Calculated properties

## rock-salt Al₀.₆₇Sc₀.₃₃N with 18.8% Si substitution and 6.25% compensating cation vacancies (both per cation site), stress-free, one quasi-random Al20Sc16Si9N48 cell
HSE06 on r2SCAN+rVV10 geometries results
remark: this method missed its lab check
calculated band gap E_g (counting any defect levels): 2.7 eV